When an O atom (of a hydroxyl; neighbours Zn at 1.97 Å (which has 5 O), In at 2.14 Å (6 O); H at 0.978 Å; 0.98 Å from the defect) at interstitial H (charge -1; as a hydroxyl; nearest metals Zn at 2.5 Å, In at 2.7 Å, In at 2.9 Å, Zn at 3.0 Å and In at 3.4 Å) in low-density a-InGaZnO₄ (ρ = 5.24 g/cm³) is calculated with r2SCAN meta-GGA (remark: such values missed their lab check; a learned potential made the glass; the structure isn't a minimum in HSE06; it may ionize in a larger cell; metals trap two of the electrons, and in HSE06 such forms are almost never as stable as charge +1; the sign means little, as η is near 1), the quadrupole coupling C_Q of ¹⁷O is 5.50 MHz and the field-gradient asymmetry η is 0.93.